diamond (C), Si–H defect pair (Si<sub>C</sub>–H<sub>i</sub>), net spin 1 μB at charge 0 and 0 μB at charge -1, in a metastable form at charge 0
functional: DFT (r2SCAN)
remark: the pair isn't bound at some charges
configuration coordinate displacement ΔQ for the 0/-1 transition: 0.67 amu^½ Å
maximum ionic displacement between the 0 and -1 charge states: 0.10 Å

monoclinic ZrO<sub>2</sub>, Pt at the Zr position, net spin 1 μB at charge -3 and 0 μB at charge -4, in a metastable form at charge -4
functional: DFT (r2SCAN)
remark: one charge is never the lowest (negative U); it has rearranged away from the named sites
configuration coordinate displacement ΔQ for the -3/-4 transition: 6.15 amu^½ Å
maximum ionic displacement between the -3 and -4 charge states: 0.38 Å

rutile GeO2 (P42/mnm), Y on Ge's site, net spin 1 μB at charge 0 and 0 μB at charge -1
functional: hybrid DFT (HSE06)
configuration coordinate displacement ΔQ for the 0/-1 transition: 3.12 amu^½ Å
maximum ionic displacement between the 0 and -1 charge states: 0.25 Å

HfZrO4 (Pc), N on O's site, on the O site with 2 Hf + 1 Zr neighbours at a mean 2.11 Å, net spin 1 μB at charge 0 and 0 μB at charge -1, in a metastable form at charge -1
functional: DD-r2SCAN
remark: one charge is never the lowest (negative U)
configuration coordinate displacement ΔQ for the 0/-1 transition: 2.84 amu^½ Å
maximum ionic displacement between the 0 and -1 charge states: 0.13 Å

beta-Ga2O3 (C2/m), Hf on Ga's site next to a vacancy of O, on the Ga site with 6 O neighbours at a mean 2.00 Å and the O site with 4 Ga neighbours at a mean 2.01 Å, net spin 1 μB at charge +2 and 0 μB at charge +1, in a metastable form at charge +2 and +1
functional: DFT (r2SCAN)
remark: one charge is never the lowest (negative U); the pair isn't bound at some charges
configuration coordinate displacement ΔQ for the +2/+1 transition: 3.68 amu^½ Å
maximum ionic displacement between the +2 and +1 charge states: 0.31 Å

an N vacancy near the interface of Si3N4 on Si(111), 4.5 Å into the amorphous Si3N4 from interface 1, at a site bonded to 3 Si
functional: hybrid DFT (HSE06)
remark: one site in one model; one charge is only metastable; this method missed its lab check; includes rebonding
configuration coordinate displacement ΔQ for the 0/-1 transition: 9.5 amu^½ Å

substitutional N on an O site near the amorphous HfO<sub>2</sub>/amorphous In<sub>3</sub>GaZn<sub>2</sub>O<sub>8</sub> interface, 6.4 Å into the amorphous In3GaZn2O8 from interface 1, at a site bonded to 1 Ga + 2 In + 1 Zn
functional: hybrid DFT (HSE06)
remark: one site in one model; a metastable level; the glass itself may hold the carrier; includes a wider rearrangement of the stack; not converged with the cell's size; its depth differs with its charge; this method missed its lab check; includes rebonding
configuration coordinate displacement ΔQ for the +4/+3 transition: 18.2 amu^½ Å

cubic Y<sub>2</sub>O<sub>3</sub> (No. 206), Hf at the Y position, on the Y site with 6 O neighbours at a mean 2.28 Å, net spin 0 μB at charge +1 and 1 μB at charge 0, in a metastable form at charge +1
functional: HISS
configuration coordinate displacement ΔQ for the +1/0 transition: 2.83 amu^½ Å
maximum ionic displacement between the +1 and 0 charge states: 0.14 Å

c-Si, C–In defect pair (C<sub>Si</sub>–In<sub>Si</sub>), net spin 1 μB at charge 0 and 0 μB at charge -1
functional: HISS
configuration coordinate displacement ΔQ for the 0/-1 transition: 1.38 amu^½ Å
maximum ionic displacement between the 0 and -1 charge states: 0.10 Å

hexagonal La<sub>2</sub>O<sub>3</sub>, N at the O position, net spin 0 μB at charge +5 and 1 μB at charge +4
functional: hybrid DFT (HSE06)
remark: an unsure charge correction
configuration coordinate displacement ΔQ for the +5/+4 transition: 3.76 amu^½ Å
maximum ionic displacement between the +5 and +4 charge states: 0.19 Å

monoclinic HfO2 (P21/c), Sn on Hf's site next to interstitial H, net spin 1 μB at charge 0 and 0 μB at charge -1, in a metastable form at charge 0
functional: DFT (r2SCAN)
remark: one charge is never the lowest (negative U); it has rearranged away from the named sites
configuration coordinate displacement ΔQ for the 0/-1 transition: 3.56 amu^½ Å
maximum ionic displacement between the 0 and -1 charge states: 0.57 Å

anatase (TiO<sub>2</sub>), Co at the Ti position, net spin 3 μB at charge +2 and 2 μB at charge +1, in a metastable form at charge +1
functional: DD-r2SCAN
remark: the same atoms are lower as another defect; the spin is unsure
configuration coordinate displacement ΔQ for the +2/+1 transition: 1.58 amu^½ Å
maximum ionic displacement between the +2 and +1 charge states: 0.09 Å